Compound & Symmetry & Case & Method & Remark & Result & experiment \\
\hline
B2 Ba2 Mg2 O10 Te1 & Cmce & for T = 300 K & r²SCAN & - & median mean free path Λ of thermal energy carriers 13 nm; median velocity of the phonons responsible for heat conduction 2.8 km/s; thermal-conductivity-weighted median phonon lifetime 5.6 ps & - \\
AlSiO3(OH) & P21/c & at 300 K & r²SCAN & - & median mean free path Λ of thermal energy carriers 34 nm; median velocity of the phonons responsible for heat conduction 5.7 km/s; thermal-conductivity-weighted median phonon lifetime 5.4 ps & - \\
Ge1 Sr4 Te5 & I4 & - & r²SCAN+rVV10 and r²SCAN & - & frequency of the strongest IR mode 39 cm^-1; I$_{IR}$ of the strongest band 656 km/mol; sum of infrared (IR) band intensities 2015 km/mol; wavenumber of the highest-lying longitudinal polar phonon 176 cm^-1 & - \\
Ca1 Mg2 N4 W1 & Pmn2$_1$ & - & r²SCAN & - & ε$_{inf}$ 4.64; ionic dielectric constant 4.76; refractive index 2.15; birefringence Δn 0.055; reflectivity below the band gap 0.134; electronic polarizability α$_e$ 14.7 Å³ per formula unit & - \\
C$_{16}$H$_{16}$I$_2$O$_{14}$Zn$_2$ & C2 & electrons as charge carriers & HSE06 + SOC & The electrons are so heavy that they may hop rather than move in bands, which the calculation assumes & S (600 K, doping 1e+18 cm⁻³) -720 μV K⁻¹; S (600 K, doping 1e+19 cm⁻³) -522 μV K⁻¹; S (600 K, doping 1e+20 cm⁻³) -322 μV K⁻¹; S (600 K, doping 1e+21 cm⁻³) -104 μV K⁻¹ & - \\
InAsF6 & R-3 & - & r²SCAN & - & root-mean-square displacement of In along one axis at 298 K 0.244 Å; root-mean-square displacement of As along one axis at 298 K 0.162 Å; root-mean-square displacement of F along one axis at 298 K 0.220 Å & - \\
MnGaGe & P4/nmm & Ge 3d core level, reference: germanium, in space group 227 & r²SCAN & - & binding energy relative to the Fermi level 28.79 eV; shift in binding energy -0.57 eV; core-level binding energy shift due to initial-state effects -0.23 eV; final-state contribution to the CLS -0.34 eV & - \\
O6 Ru1 Y3 & R$\bar{3}$ & for T = 300 K & r²SCAN & - & κ$_L$ along a 8.4 W/m-K; b-axis lattice thermal conductivity 8.4 W/m-K; LTC along the c-axis 6.2 W/m-K & - \\
Au1 In1 S2 & R$\bar{3}$m & for T = 300 K & r²SCAN & - & κ$_{lat}$ 10 W/m-K; isotopically pure κ$_{ph}$ 10 W/m-K; lattice thermal conductivity at a grain size of 100 nm 5.3 W/m-K; lattice thermal diffusivity α$_L$ 6.4 mm²/s; ρc_v 1.59 MJ/(m³ K); heat-capacity-weighted anharmonic phonon linewidth as a percentage of frequency 1.6 & - \\
Ag2 As1 In1 S4 & P1 & - & r²SCAN & without LO-TO splitting & highest optical phonon frequency at Γ 341 cm^-1 & - \\
lead tetroxide & Pbam & for T = 300 K & r²SCAN & - & third-order anharmonic force in classically sampled thermal configurations as a percent of the harmonic force 17; percentage contribution of four-phonon processes to the scattering of heat-carrying phonons 17; tunnelling contribution as a percentage of thermal conductivity 15 & - \\
S1 Se1 Si1 & Ima2 & - & r²SCAN+rVV10 & - & centroid of the Si-projected phonon DOS 381 cm^-1; centroid of the Se-projected phonon DOS 143 cm^-1; centroid of the S-projected phonon DOS 253 cm^-1 & - \\
potassium tetrahydrogallate & Pnma & holes in the valence band & r²SCAN + SOC & - & max. power factor/τ (T = 300 K) 17 ×10¹⁰ W/(m K² s); max. power factor/τ (T = 600 K) 33 ×10¹⁰ W/(m K² s); max. power factor/τ (T = 900 K) 39 ×10¹⁰ W/(m K² s) & - \\
Bi1 Ca1 N1 Sr2 & P4/mmm & for T = 300 K & r²SCAN+rVV10 & - & third-order anharmonic force in classically sampled thermal configurations as a percent of the harmonic force 16; percentage contribution of four-phonon processes to the scattering of heat-carrying phonons 13; tunnelling contribution as a percentage of thermal conductivity 4 & - \\
Cs4 F12 Mn2 Pd1 & I4$_1$/amd & - & r²SCAN+U & - & vibrational free energy at 50 K 40 meV atom⁻¹; vibrational free energy at 100 K 35 meV atom⁻¹; vibrational free energy at 200 K 16 meV atom⁻¹; vibrational free energy at 298 K -14 meV atom⁻¹; vibrational free energy at 600 K -145 meV atom⁻¹; vibrational free energy at 1000 K -376 meV atom⁻¹ & - \\
Co1 O8 Re2 & P$\bar{3}$m1 & - & r²SCAN+U+rVV10 & has imaginary modes; without LO-TO splitting & highest optical phonon frequency at Γ 1040 cm^-1 & - \\
ZnScCrS4 & Imma & at 300 K & r²SCAN & - & phonon frequency at 50% of cumulative κ$_{lat}$ (grain size 100 nm) 73 cm^-1; phonon frequency at 90% of cumulative κ$_{lat}$ (grain size 100 nm) 187 cm^-1 & - \\
Ca1 F6 Pd1 & R$\bar{3}$ & electrons as charge carriers & HSE06 + SOC & The electrons are so heavy that they may hop rather than move in bands, which the calculation assumes & S (300 K, doping 1e+18 cm⁻³) -812 μV K⁻¹; S (300 K, doping 1e+19 cm⁻³) -614 μV K⁻¹; S (300 K, doping 1e+20 cm⁻³) -416 μV K⁻¹; S (300 K, doping 1e+21 cm⁻³) -222 μV K⁻¹ & - \\
strontium metatantalate & C2/m & - & r²SCAN & - & theoretical smallest same-k valence-to-conduction gap with SOC 4.69 eV & SrTa2O6 (orthorhombic, Pnma): band gap 4.4 eV \\
paramontroseite vanadium(IV) oxide & Pnma & - & r²SCAN+U & has imaginary modes; without LO-TO splitting & highest optical phonon frequency at Γ 649 cm^-1 & VO2 (low-temperature phase, P21/c): highest zone-centre phonon 710 cm⁻¹ (infrared-active, E perpendicular to a_m, infrared spectroscopy) \\
Mg1 Se1 Te1 Zn1 & R3m & electrons as charge carriers & HSE06 + SOC & - & S (900 K, doping 1e+18 cm⁻³) -418 μV K⁻¹; S (900 K, doping 1e+19 cm⁻³) -231 μV K⁻¹; S (900 K, doping 1e+20 cm⁻³) -121 μV K⁻¹ & - \\
barytocalcite barium calcium carbonate & - & - & r²SCAN & - & rms displacement of Ba along the a axis at 298 K 0.090 Å; root-mean-square displacement of barium atoms along b at 298 K 0.098 Å; root mean square atomic displacement (Ba, ∥ c, 298 K) 0.101 Å; rms displacement of Ca along the a axis at 298 K 0.089 Å; root-mean-square displacement of calcium atoms along b at 298 K 0.082 Å; root mean square atomic displacement (Ca, ∥ c, 298 K) 0.090 Å & - \\
Al1 Se3 Y1 & Cmc2$_1$ & for T = 300 K & r²SCAN+rVV10 & - & κ$_L$ along a 7.0 W/m-K; b-axis lattice thermal conductivity 0.79 W/m-K; LTC along the c-axis 3.8 W/m-K & - \\
Ca1 Ge2 Rh2 & I4/mmm & - & r²SCAN & - & root-mean-square displacement of Ca along one axis at 298 K 0.093 Å; root-mean-square displacement of Rh along one axis at 298 K 0.069 Å; root-mean-square displacement of Ge along one axis at 298 K 0.073 Å & - \\
ZrS2 & P21/m & - & r²SCAN & - & constant-volume specific heat capacity at 298 K 0.432 J/(g K) & - \\
Hf3SnO8 & P2 & - & r²SCAN & - & wavenumber of the highest-lying longitudinal polar phonon 774 cm^-1 & - \\
SrWN3 & P1 & holes & HSE06 + SOC & - & S (900 K, doping 1e+18 cm⁻³) 774 μV K⁻¹; S (900 K, doping 1e+19 cm⁻³) 576 μV K⁻¹; S (900 K, doping 1e+20 cm⁻³) 378 μV K⁻¹; S (900 K, doping 1e+21 cm⁻³) 179 μV K⁻¹ & - \\
Ba1 Pt1 Sb1 & P$\bar{6}$m2 & - & r²SCAN & - & energy below which phonons contribute half of the electrical resistivity at 77 K 6.3 meV & - \\
Nb3 Te2 & I4/mmm & - & PBEsol + SOC & - & critical temperature T$_c$ (Coulomb pseudopotential μ* = 0.10) 0.96 K; critical temperature T$_c$ (Coulomb pseudopotential μ* = 0.16) 0.17 K & - \\
γ-Cu$_3$SbS$_3$ & - & - & r²SCAN + SOC & The undoped crystal's own electrons and holes change the coefficient by 10 μV/K or more up to 10¹⁸ per cm³ at 900 K, and the second set's often at heavier doping and lower temperature too. Those values hang on the gap, and on giving electrons and holes the same relaxation time. r2SCAN usually makes a gap too narrow. HSE06 gives these bands a gap of 1.93 eV & intrinsic σ/τ along the a axis at 600 K 0.00013 ×10¹⁸ per Ω m s; intrinsic σ/τ along the a axis at 900 K 0.010 ×10¹⁸ per Ω m s; intrinsic b-axis conductivity normalised by the relaxation time τ at 600 K 6.2e-05 ×10¹⁸ per Ω m s; intrinsic b-axis conductivity normalised by the relaxation time τ at 900 K 0.0050 ×10¹⁸ per Ω m s; intrinsic c-axis conductivity per unit relaxation time (σ$_c$/τ) at T = 600 K 0.00013 ×10¹⁸ per Ω m s; intrinsic c-axis conductivity per unit relaxation time (σ$_c$/τ) at T = 900 K 0.010 ×10¹⁸ per Ω m s & - \\
ordered Mg$_{0.75}$Cd$_{0.25}$O & Pmmm & holes in the valence band & r²SCAN + SOC & - & S (900 K, doping 1e+18 cm⁻³) 732 μV K⁻¹; S (900 K, doping 1e+19 cm⁻³) 533 μV K⁻¹; S (900 K, doping 1e+20 cm⁻³) 336 μV K⁻¹; S (900 K, doping 1e+21 cm⁻³) 154 μV K⁻¹ & - \\
vanadia & C2/m & for T = 600 K & r²SCAN+rVV10 & - & third-order anharmonic force in classically sampled thermal configurations as a percent of the harmonic force 22; percentage contribution of four-phonon processes to the scattering of heat-carrying phonons 19; tunnelling contribution as a percentage of thermal conductivity 14 & - \\